According to HSE06 hybrid DFT, ScOBr (scandium oxide bromide) in Pmmn has a calculated minimum direct energy gap of 4.89 eV. According to HSE06 hybrid DFT, As2TeSe2 in P21/c has a calculated energy band gap of 1.89 eV. As measured, As2TeSe2 (amorphous) has an optical gap of 1.01 eV (optical absorption edge). According to r2SCAN meta-GGA, a Si_i center in Y5Zr3N8 in R-3m (remark: with one N atom pushed out of its site) has a binding energy Eb of one inserted Si atom of -5.59 eV and a volume change on inserting one Si atom of 27.1 Å3. According to r2SCAN+rVV10, KTlO in C2/m has a shear modulus of elasticity of 15 GPa and a modulus of elasticity in tension of 39 GPa.